Calculated properties

mono-Cl-terminated Si(100)-(2×1) (one Cl bonded to each dimer atom), etch step Cl(g) → Cl (on its neighbour Si), with the surface's Si-Si parted (the first reaction of Cl• near the C-Si back bond of (*Si)2CCl2; once the site has reacted with 1 Cl2; C in place of the reacting Si atom), cell area 1.18 nm²
functional: HSE06-D3(BJ)//r2SCAN+rVV10
remark: this method missed its lab check on barriers; a lower path may exist; a structure isn't fully relaxed; another bond may react more easily; includes the strain of a crowded layer; its electronic state is in doubt; semilocal DFT tends to lower or remove radicals' barriers; the etchant has already bound at the start; the path was followed in a higher electronic state; the saddle may be that of another motion
E_a (relative to an intermediate): 0.33 eV
max_(i<j) (E_j − E_i) along the reaction path: 0.33 eV